At the r2SCAN meta-GGA level, AgAu2Sn6 (No. 12) shows an intensity reflection coefficient at 450 nm of 72 %, an intensity reflection coefficient at 550 nm of 73 %, an intensity reflection coefficient at 633 nm of 72 % and an intensity reflection coefficient at 650 nm of 72 %. At the r2SCAN meta-GGA level, Mg2Pd2Bi (No. 127) shows an intensity reflection coefficient at 450 nm of 62 %, an intensity reflection coefficient at 550 nm of 72 %, an intensity reflection coefficient at 633 nm of 74 % and an intensity reflection coefficient at 650 nm of 73 %. According to r2SCAN meta-GGA, La3Ni2Rh2Si4 (No. 71) has an intensity reflection coefficient at 450 nm of 46 %, an intensity reflection coefficient at 550 nm of 42 %, an intensity reflection coefficient at 633 nm of 50 % and an intensity reflection coefficient at 650 nm of 50 %. According to r2SCAN meta-GGA, ScZn17Al (No. 160) has an intensity reflection coefficient at 450 nm of 73 %, an intensity reflection coefficient at 550 nm of 71 %, an intensity reflection coefficient at 633 nm of 69 % and an intensity reflection coefficient at 650 nm of 69 %. At the r2SCAN meta-GGA level, Mg3Au2Ga3 (No. 63) shows an intensity reflection coefficient at 450 nm of 64 %, an intensity reflection coefficient at 550 nm of 61 %, an intensity reflection coefficient at 633 nm of 67 % and an intensity reflection coefficient at 650 nm of 68 %. According to r2SCAN meta-GGA, Hf2MoC3 (No. 164) has an intensity reflection coefficient at 450 nm of 40 %, an intensity reflection coefficient at 550 nm of 45 %, an intensity reflection coefficient at 633 nm of 46 % and an intensity reflection coefficient at 650 nm of 48 %. According to r2SCAN meta-GGA, ordered RhSn0.5Si0.5 (No. 14) has an intensity reflection coefficient at 450 nm of 46 %, an intensity reflection coefficient at 550 nm of 47 %, an intensity reflection coefficient at 633 nm of 47 % and an intensity reflection coefficient at 650 nm of 47 %. At the r2SCAN meta-GGA level, NiPdAs4 (P21/c) shows an intensity reflection coefficient at 450 nm of 62 %, an intensity reflection coefficient at 550 nm of 59 %, an intensity reflection coefficient at 633 nm of 58 % and an intensity reflection coefficient at 650 nm of 58 %. According to r2SCAN meta-GGA, Ca2PdIn6 (No. 164) has an intensity reflection coefficient at 450 nm of 56 %, an intensity reflection coefficient at 550 nm of 62 %, an intensity reflection coefficient at 633 nm of 70 % and an intensity reflection coefficient at 650 nm of 71 %. According to r2SCAN meta-GGA, LaNi4Sb2 (No. 136) has an intensity reflection coefficient at 450 nm of 43 %, an intensity reflection coefficient at 550 nm of 48 %, an intensity reflection coefficient at 633 nm of 51 % and an intensity reflection coefficient at 650 nm of 51 %. At the r2SCAN meta-GGA level, MgPdAg (No. 8) shows an intensity reflection coefficient at 450 nm of 53 %, an intensity reflection coefficient at 550 nm of 61 %, an intensity reflection coefficient at 633 nm of 68 % and an intensity reflection coefficient at 650 nm of 70 %. According to r2SCAN meta-GGA, Sr3Mg2Al7 (No. 166) has an intensity reflection coefficient at 450 nm of 63 %, an intensity reflection coefficient at 550 nm of 64 %, an intensity reflection coefficient at 633 nm of 62 % and an intensity reflection coefficient at 650 nm of 62 %. According to r²SCAN+rVV10, Ca7Bi3N2 (No. 139) has an intensity reflection coefficient at 450 nm of 32 %, an intensity reflection coefficient at 550 nm of 24 %, an intensity reflection coefficient at 633 nm of 20 % and an intensity reflection coefficient at 650 nm of 19 %. According to r2SCAN meta-GGA, TmTc2 (No. 194) has an intensity reflection coefficient at 450 nm of 61 %, an intensity reflection coefficient at 550 nm of 63 %, an intensity reflection coefficient at 633 nm of 66 % and an intensity reflection coefficient at 650 nm of 67 %. According to r2SCAN meta-GGA, Pt6CuSn (No. 123) has an intensity reflection coefficient at 450 nm of 60 %, an intensity reflection coefficient at 550 nm of 65 %, an intensity reflection coefficient at 633 nm of 66 % and an intensity reflection coefficient at 650 nm of 66 %. According to r2SCAN meta-GGA, Ni2RuZnN (No. 123) has an intensity reflection coefficient at 450 nm of 40 %, an intensity reflection coefficient at 550 nm of 48 %, an intensity reflection coefficient at 633 nm of 52 % and an intensity reflection coefficient at 650 nm of 52 %. According to r2SCAN meta-GGA, HfNb2Pd5Pt4 (I4/mmm) has an intensity reflection coefficient at 450 nm of 59 %, an intensity reflection coefficient at 550 nm of 52 %, an intensity reflection coefficient at 633 nm of 51 % and an intensity reflection coefficient at 650 nm of 51 %. According to r²SCAN+rVV10, NaCl-type HgTe has an intensity reflection coefficient at 450 nm of 71 %, an intensity reflection coefficient at 550 nm of 62 %, an intensity reflection coefficient at 633 nm of 54 % and an intensity reflection coefficient at 650 nm of 53 %. At the r2SCAN meta-GGA level, CaMgAuAl (No. 38) shows an intensity reflection coefficient at 450 nm of 59 %, an intensity reflection coefficient at 550 nm of 55 %, an intensity reflection coefficient at 633 nm of 54 % and an intensity reflection coefficient at 650 nm of 54 %. According to r2SCAN meta-GGA, ScHf2Rh4Zn (No. 166) has an intensity reflection coefficient at 450 nm of 37 %, an intensity reflection coefficient at 550 nm of 39 %, an intensity reflection coefficient at 633 nm of 41 % and an intensity reflection coefficient at 650 nm of 43 %. According to r2SCAN meta-GGA, La2PdZn3 (No. 69) has an intensity reflection coefficient at 450 nm of 46 %, an intensity reflection coefficient at 550 nm of 63 %, an intensity reflection coefficient at 633 nm of 69 % and an intensity reflection coefficient at 650 nm of 71 %. At the r2SCAN meta-GGA level, CaLa2YRu (P4/mmm) shows an intensity reflection coefficient at 450 nm of 50 %, an intensity reflection coefficient at 550 nm of 49 %, an intensity reflection coefficient at 633 nm of 53 % and an intensity reflection coefficient at 650 nm of 55 %. According to r2SCAN meta-GGA, ScSi2 (No. 12) has an intensity reflection coefficient at 450 nm of 50 %, an intensity reflection coefficient at 550 nm of 52 %, an intensity reflection coefficient at 633 nm of 53 % and an intensity reflection coefficient at 650 nm of 53 %. At the r2SCAN meta-GGA level, CoRh2 (P4/nmm) shows an intensity reflection coefficient at 450 nm of 72 %, an intensity reflection coefficient at 550 nm of 76 %, an intensity reflection coefficient at 633 nm of 77 % and an intensity reflection coefficient at 650 nm of 77 %.